DFT results

Compound; Space group; Case; Method; Mean atomic volume [Å³/atom]
HfNiCuIn; F-43m; (001) biaxial strain, ε = -3%; optB86b-vdW; 15.3
CdHg2S3; Imm2; -; PET-OMat-S (machine-learned potential); 26.7